Computed values

Calculations on the (101) surface of Ir5ZnAl4 (P4/mmm) (11.7 Å film) with GGA-PBEsol yield a density of states within about 0.2 eV of the Fermi level of 0.336 states/eV per atom.
Calculations on a 2D sheet of cupric sulfate (CuSO4) (No. 11) (3L) with HLE17 (remark: not the ground state) yield a largest spin moment on one atom of 0.555 μB.
With optB88-vdW, we obtain for a neutral Zn vacancy defect (VZn) (site 2 of 4) in SSe6Zn7 (No. 44) (28-atom simulation cell) (remark: doubtful) a net spin moment of the cell of 0.165 μB and a largest spin moment on one atom of 0.080 μB.
With GGA-PBEsol, we obtain for FeGaMn2 (No. 123) a density of states within about 0.4 eV of the Fermi level of 0.887 states/eV per atom, a spin polarisation near the Fermi level of 13.60 % and a largest spin moment on one atom of 1.915 μB.
Calculations on a neutral C vacancy defect (Va_C) in C2SiV4 (No. 63) (42-atom simulation cell) with r²SCAN+D3(BJ) yield a density of states within about 0.4 eV of the Fermi level of 0.584 states/eV per atom.
With PET-MAD-S 1.6+D3(BJ) (machine-learned potential), we obtain for a 2D sheet of As5P (No. 39) (1-layer-thick film) a formation energy of 0.14 eV/atom.
Calculations on C5SiTa5Ti (No. 8) with BLYP yield a density of states within about 0.4 eV of the Fermi level of 0.338 states/eV per atom.
With LDA, we obtain for the (110) facet of CoGa2Ru (No. 225) (film 4.1 angstroms in thickness) a calculated band gap of 0.00 eV.